Computed values

At the transition-state theory on rev-vdW-DF2//r2SCAN+rVV10 level, the reaction GeCl2(g) + Cl* → GeCl3* (insertion in a surface bond) at a surface Ge atom next to Ge on Si(001) surface with a 2×1 surface unit cell and Cl termination (2.36 nm² surface cell) (remark: not checked against measurements) shows a lg(r/s⁻¹) per free surface site, gas → TS, 1 Torr, 400 °C of -2.0, a lg(r/s⁻¹) per free surface site, gas → TS, 1 Torr, 600 °C of -1.2, a lg(r/s⁻¹) per free surface site, gas → TS, 1 Torr, 800 °C of -0.7, a lg(r/s⁻¹) per free surface site, gas → TS, 1 Torr, 1000 °C of -0.4, a log10 of the rate coefficient in s⁻¹ for crossing the barrier out of the adsorbed state at 400 °C of 7.0 and a log10 of the rate coefficient in s⁻¹ for crossing the barrier out of the adsorbed state at 600 °C of 8.1.
According to transition-state theory on rev-vdW-DF2//r2SCAN+rVV10, the etch step (*O)SiF3 + HCl(g) → *OH + SiClF3(g) (HCl breaking the last Si-O back bond; once the site has reacted with 2 HF) on α-cristobalite SiO2(101) with 4.9 F per nm² (1.63 nm² cell) (remark: r2SCAN+rVV10 missed its lab check on barriers) has a common logarithm of the rate in s⁻¹ per empty site for crossing the barrier from the gas at 1 Torr and 25 °C of -16.7, a common logarithm of the rate in s⁻¹ per empty site for crossing the barrier from the gas at 1 Torr and 250 °C of -8.8, a common logarithm of the rate in s⁻¹ per empty site for crossing the barrier from the gas at 1 Torr and 600 °C of -4.5, a common logarithm of the rate coefficient in s⁻¹ for crossing the barrier from the adsorbed state at 25 °C of -11.0 and a common logarithm of the rate coefficient in s⁻¹ for crossing the barrier from the adsorbed state at 250 °C of -1.6.
According to transition-state theory on rev-vdW-DF2//r2SCAN+rVV10, the reaction SiHCl3(g) → SiCl3* + H* (dissociative adsorption) at two top atoms that surface each other across a trough (bare Si and bare Si) on otherwise H-saturated Si(110) (1.25 nm² surface cell) (remark: r2SCAN+rVV10 missed its lab check on barriers) has a lg(r/s⁻¹) per free surface site, gas → TS, 1 Torr, 400 °C of 3.3, a lg(r/s⁻¹) per free surface site, gas → TS, 1 Torr, 600 °C of 3.1, a lg(r/s⁻¹) per free surface site, gas → TS, 1 Torr, 800 °C of 3.0, a lg(r/s⁻¹) per free surface site, gas → TS, 1 Torr, 1000 °C of 3.0, a log10 of the rate coefficient in s⁻¹ for crossing the barrier out of the adsorbed state at 400 °C of 12.2 and a log10 of the rate coefficient in s⁻¹ for crossing the barrier out of the adsorbed state at 600 °C of 12.3.
According to transition-state theory on RPBE//r2SCAN+rVV10, the etch step (*Ge)3GeF + H2O(g) → (*Ge)2GeF(OH) + *GeH (H2O breaking the Ge-Ge back bond) on Ge(111):H (1 H per top Ge) (1.25 nm² surface cell) (remark: r2SCAN+rVV10 missed its lab check on barriers) has a common logarithm of the rate in s⁻¹ per empty site for crossing the barrier from the gas at 1 Torr and 25 °C of -33.1, a common logarithm of the rate in s⁻¹ per empty site for crossing the barrier from the gas at 1 Torr and 250 °C of -17.9 and a common logarithm of the rate in s⁻¹ per empty site for crossing the barrier from the gas at 1 Torr and 600 °C of -9.7.